DFT results

| Compound | Symmetry | System | Theory | Result |
|---|---|---|---|---|
| Sc2CF2 | P63mc | - | r²SCAN+rVV10 | magnetization M 0.00 μB per atom |
| L12 TaCo3 | Pm-3m | no spin | r2SCAN | E_form -0.05 eV/atom |